Simulation summary

formula, symmetry, theory, remark, formation energy per atom [eV atom⁻¹]
Heusler SnCuNi2, -, r2SCAN, -, -0.10
Cu8PtCo2, "C2/m, #12", r2SCAN, -, 0.03
Mg3CdBe3S7, "R3m, #160", PBEsol, -, -1.05
GaPdNiSrSi, "Pma2, #28", AM05, doubtful: it includes the strain energy of another functional's geometry, -0.62
WNb2Se6, "C2/m, #12", rev-vdW-DF2, doubtful: it includes the strain energy of another functional's geometry, -0.69
Ga2Au2Ni3, "R-3m, #166", PET-OMat-S (machine-learned potential), -, -0.21
Co4Ru5Nb3, "Pmmm, #47", r2SCAN, -, -0.08
Ag2Na4I5Cl, "C2/m, #12", HSE06, -, -1.16